Calculated properties

At the DFT-r2SCAN level, ScTiCo6 (space group Fm-3m) shows a density of 7.61 g/cm³, an energy above competing phases of 124 meV/atom, a cohesive energy of 4.72 eV/atom and a states at Fermi level of 0.49 per eV per atom. According to DFT-HSE06, Cs2PbCdO4 (space group I-4) has a computed least direct gap of 2.33 eV and a computed band gap with spin-orbit coupling of 2.34 eV. According to r2SCAN+U, AlVBO5 (space group P21/c) has a density of 3.96 g/cm³ and an energy above competing phases of -2 meV/atom. At the r2SCAN+rVV10 level, CuTiSbS4 (space group C2/m) shows a magnetic moment of 0.0 μB per atom. At the r2SCAN+U+rVV10 level, PbMnGeO4 (space group Pnma) shows a largest atomic moment of 4.15 μB, a magnetisation of 0.00 T and a lead of parallel spins over the best other order of -7.3 meV per magnetic atom. At the DFT-r2SCAN level, Zn3In2N4 (space group C2221) shows a formation energy of 0.0 eV per atom. When LiCrO2 (R-3m) is measured, the bulk modulus is 161 GPa. According to r2SCAN+U, O3-LiCrO2 has a bulk modulus of 139 GPa. According to r2SCAN+rVV10, Ba2HfNbTe6 (space group P21/m) has a volume of 33 Å³ per atom. According to DFT-r2SCAN, Zr3FeCo8Al4 (space group Pm-3m) has a largest atomic moment of 2.88 μB, a magnetisation of 0.44 T, a size of the spin polarisation at Fermi level of 100 % and a lead of parallel spins over the best other order of 10 meV per magnetic atom. At the r2SCAN+rVV10 level, In2GeTe (space group I-42d) shows a density of 5.54 g/cm³, an energy above competing phases of 6 meV/atom and a cohesive energy of 3.18 eV/atom. At the DFT-r2SCAN level, a Co2Rh(11-23) slab (space group P63/mmc) shows a surface energy of 2.5 J/m². According to r2SCAN+rVV10, SbS2F6 (space group P-1) has a density of 3.70 g/cm³, an energy above competing phases of -4 meV/atom and a cohesive energy of 3.47 eV/atom. According to DFT-r2SCAN, Mo3N20 (space group I41/amd) has a formation energy of 0.0 eV per atom. At the DFT-r2SCAN level, a Co3Ni4Cu(01-15) slab (space group R-3m) shows a surface energy of 2.3 J/m². According to DFT-r2SCAN, LiScZr5S8 (space group P31) has a magnetic moment of 0.0 μB per atom. At the DFT-r2SCAN level, CuSc3O5 (space group Pmn21) shows a density of 4.20 g/cm³ and a cohesive energy of 6.58 eV/atom. At the DFT-r2SCAN level, Cr2Ga3Si (space group Fmmm) shows a largest atomic moment of 1.80 μB, a magnetisation of 0.00 T, a size of the spin polarisation at Fermi level of 0.00 % and a lead of parallel spins over the best other order of -12 meV per magnetic atom. At the r2SCAN+rVV10 level, Sn3N2 (space group P-3m1) (no spin) shows a volume of 18 Å³ per atom. According to r2SCAN+U, Y2FeRuO7 (space group Imma) has a formation energy of -2.6 eV per atom. At the DFT-r2SCAN level, MnSc2N3 (space group C2/m) shows a density of 4.80 g/cm³, an energy above competing phases of 42 meV/atom and a cohesive energy of 5.88 eV/atom. According to DFT-r2SCAN, MoPdAg2 (space group P4/nmm) has a formation energy of 0.0 eV per atom. At the r2SCAN+D4 level, S (space group P2/c) shows a magnetic moment of 0.0 μB per atom. According to r2SCAN+rVV10, HfV6Te8 (space group P-3m1) has a volume of 24 Å³ per atom. At the PET-MAD, harmonic, on a structure that the potential relaxed and DFT didn't level, Sc2GaN3 (space group Imm2) shows a lowest optical phonon at Γ (negative if imaginary) by a learned potential of 65 cm⁻¹, a highest phonon at Γ without the LO shift by a learned potential of 754 cm⁻¹, a lowest phonon among the waves that double the cell (negative if imaginary) by a learned potential of 39 cm⁻¹, a most imaginary phonon (negative, or 0 if there is none) by a learned potential of 0 cm⁻¹, a top of the phonon spectrum by a learned potential of 756 cm⁻¹ and a mean phonon frequency by a learned potential of 386 cm⁻¹. According to DFT-r2SCAN, Zr3MnCo2O (space group Fd-3m) has a magnetic moment of 0.6 μB per atom. At the DFT-r2SCAN level, Mn3IrCu2 (space group C2/m) shows a shear modulus of 71 GPa and a Young's modulus of 183 GPa. At the DFT-r2SCAN level, HfTi2O6 (space group P42/mnm) shows a magnetic moment of 0.0 μB per atom. At the DFT-HSE06 level, Al2BiAs (space group I-42d) shows a computed least direct gap of 1.40 eV and a computed band gap with spin-orbit coupling of 1.07 eV. According to DFT-r2SCAN, PrZn3WN5 (space group P21) has a formation energy of -0.6 eV per atom. According to DFT-r2SCAN, ScGaAl2O6 (space group Pna21) has a formation energy of -3.1 eV per atom. At the r2SCAN+rVV10 level, Ga3Nb3Sb5O17 (space group P-1) (no spin) shows a formation energy of -2.1 eV per atom. According to r2SCAN+rVV10, Au2O (space group P4/nmm) (no spin) has a volume of 16 Å³ per atom.